TiW3 in Immm
functional: r²SCAN
Ti-projected mean phonon frequency: 262 1/cm
W-projected mean phonon frequency: 154 1/cm

AgSbO3 in Fd-3m, Sb 3d core level, reference: antimony, in space group 166
functional: r²SCAN
binding energy relative to the valence band maximum: 528.88 eV
chemical shift of the core level: 0.68 eV
initial-state BE shift: -1.00 eV
final-state contribution to the CLS: 1.68 eV

rhombohedral trinickel tellurate (Ni3TeO6) in R3, #146, temperature: 600 K
functional: r2SCAN+U
heat-carrier mean free path (median): 25 nm
median phonon group velocity (heat-carrying modes): 3.5 km/s
κ-weighted median phonon relaxation time: 6.5 ps

orthorhombic Ag2S4SnSr in I222, #23
functional: HSE06+SOC
intrinsic S at T = 600 K (DOS scattering model): -459 uV/K
intrinsic S at T = 900 K (DOS scattering model): -305 uV/K